Formula & Space group & Case & Functional & Remark & Result \\
\hline
NbW2Ge3Si3 & I4mm & +1% biaxial strain in the (100) plane & PET-OMAD-S (machine-learned potential) & - & E(ε) − E(0) 3.336 meV atom⁻¹; average of the two in-plane principal stresses (tension taken as positive) 3.620 GPa \\
Al-Fe-Co-Ni compound Al$_{3}$FeCo$_{2}$Ni$_{2}$ & I4mm, #107 & uniaxially strained by +1.6% along [100], zero transverse strain & EAM (force field) & - & E(ε) − E(0) 2.018 meV atom⁻¹; tension-positive uniaxial stress 3.075 GPa \\
MoGeSi & I4mm, #107 & under biaxial strain of +3% in the (001) plane & PBE & - & E(ε) − E(0) 30.91 meV atom⁻¹; average of the two in-plane principal stresses (tension taken as positive) 10.96 GPa \\
Mg5ZnO6 & P31m & +2.25% shear strain between [11-20] and [0001] & MACE-MPA-0+D3(BJ) (machine-learned potential) & - & E(ε) − E(0) 0.933 meV atom⁻¹; σ$_{shear}$ 1.122 GPa \\
ordered Sn$_{0.5}$Ge$_{0.5}$Se & - & two-dimensional structure, uniaxial ΔL/L$_{0}$ = +0.8% along the in-plane direction orthogonal to a shortest lattice vector & CHGNet 0.3.0 (machine-learned potential) & - & E(ε) − E(0) 0.078 meV atom⁻¹; 2D uniaxial stress σ (positive in tension) 0.072 N/m \\
BN & Fmm2 & +1% uniaxial strain along [010] & vdW-DF-cx & - & E(ε) − E(0) 0.164 meV atom⁻¹; tension-positive uniaxial stress 0.605 GPa \\
ordered Zr$_{0.5}$Ti$_{0.5}$O$_{2}$ & Cmmm, #65 & under biaxial strain of -0.8% in the (100) plane & PET-OMAD-S (machine-learned potential) & - & E(ε) − E(0) 2.391 meV atom⁻¹; average of the two in-plane principal stresses (tension taken as positive) -4.218 GPa \\
Fe2O3 & R-3c & -2% uniaxial strain along [0001] & MACE-MPA-0 (machine-learned potential) & - & E(ε) − E(0) 2.292 meV atom⁻¹; tension-positive uniaxial stress -3.164 GPa \\
MgZn3O4 & P-4m2 & +4.5% uniaxial strain along [110], other dimensions held & rigid-ion Morse (force field) & - & E(ε) − E(0) 11.65 meV atom⁻¹; tension-positive uniaxial stress 6.928 GPa \\
α-titanium & - & under biaxial strain of +1% in the (0001) plane & GFN1-xTB (tight binding) & - & E(ε) − E(0) 3.182 meV atom⁻¹; average of the two in-plane principal stresses (tension taken as positive) 2.620 GPa \\
carbon (C) & - & two-dimensional structure, uniaxial ΔL/L$_{0}$ = +2.4% along the in-plane direction orthogonal to a shortest lattice vector & PET-OMAD-S (machine-learned potential) & - & E(ε) − E(0) 15.23 meV atom⁻¹; 2D uniaxial stress σ (positive in tension) 7.668 N/m \\
MnFe2Ni9 & P4/mmm & +2.25% biaxial strain in the (001) plane, other dimensions held & MACE-MPA-0 (machine-learned potential) & - & E(ε) − E(0) 14.68 meV atom⁻¹; average of the two in-plane principal stresses (tension taken as positive) 8.727 GPa \\
fluorite-type cobalt disilicide & - & uniaxial strain ε = -3% along [111] & WC & doubtful & E(ε) − E(0) 9.382 meV atom⁻¹ \\
face-centered cubic platinum & - & under biaxial strain of +1.2% in the (111) plane & PET-OMAD-S (machine-learned potential) & - & E(ε) − E(0) 3.120 meV atom⁻¹; average of the two in-plane principal stresses (tension taken as positive) 2.796 GPa \\
CsICl2 & R-3m & +3% shear strain between [0001] and [1-100] & MACE-MPA-0 (machine-learned potential) & - & E(ε) − E(0) 0.417 meV atom⁻¹; σ$_{shear}$ 0.113 GPa \\
ordered Zr$_{0.5}$Ti$_{0.5}$SSe & Pm, #6 & under biaxial strain of +1.2% in the (100) plane & PBE+D3(BJ) & - & E(ε) − E(0) 2.107 meV atom⁻¹; average of the two in-plane principal stresses (tension taken as positive) 1.635 GPa \\
ZnCd3Se4 & I-42m & -2.4% uniaxial strain along [110], other dimensions held & PBE+D3(BJ) & - & E(ε) − E(0) 2.761 meV atom⁻¹; tension-positive uniaxial stress -1.608 GPa \\
ordered Ge$_{0.5}$Sn$_{0.5}$Si$_{2}$N$_{4}$ & P1, #1 & uniaxial strain ε = -1.2% along [100] & GFN1-xTB (tight binding) & - & E(ε) − E(0) 1.157 meV atom⁻¹; tension-positive uniaxial stress -2.798 GPa \\
ordered Sn$_{0.5}$Ge$_{0.5}$ & Imm2, #44 & under biaxial strain of -1% in the (010) plane & r²SCAN & - & E(ε) − E(0) 2.009 meV atom⁻¹; average of the two in-plane principal stresses (tension taken as positive) -1.127 GPa \\
Sb2Se2Te & - & sheet, +1.5% biaxial strain in its plane & MACE-MPA-0 (machine-learned potential) & - & E(ε) − E(0) 2.781 meV atom⁻¹; mean in-plane 2D stress (positive = tensile) 0.953 N/m \\
CaCuP & P63/mmc & -0.5% biaxial strain in the (0001) plane & SevenNet-0 (machine-learned potential) & - & E(ε) − E(0) 0.542 meV atom⁻¹; average of the two in-plane principal stresses (tension taken as positive) -0.941 GPa \\
ordered Mg$_{0.75}$Zn$_{0.25}$O & Pm$\bar{3}$m, #221 & shear strain of +2.4% between the [001] and [110] directions & rigid-ion Morse (force field) & - & E(ε) − E(0) 1.851 meV atom⁻¹; σ$_{shear}$ 2.626 GPa \\
selenium (Se) & P3$_{1}$21, #152 & uniaxial strain ε = +2% along [0001] & PBE+D3 & - & E(ε) − E(0) 2.118 meV atom⁻¹; tension-positive uniaxial stress 1.324 GPa \\
WAsBr & - & two-dimensional structure, in-plane ε$_{xx}$ = ε$_{yy}$ = +2% & r²SCAN & - & E(ε) − E(0) 8.957 meV atom⁻¹; mean in-plane 2D stress (positive = tensile) 2.292 N/m \\